Simulation summary

Q: What does PBEsol give for Ti$_{6}$Nb$_{2}$Si$_{7}$Ge (Pmmm, #47) (+1.5% shear, axes [100] and [010])?
A: The electronic density of states near the Fermi level (within about 0.4 eV) is 0.601 states/eV per atom, the strain energy per atom is 0.761 meV per atom and the σ$_{shear}$ is 1.137 GPa.

Task: estimate the PBE result for TiSiO4 (Cmmm) (-1% uniaxial strain along [001]) (remark: without LO-TO splitting).
Answer: highest-frequency Γ mode without LO–TO splitting 829 1/cm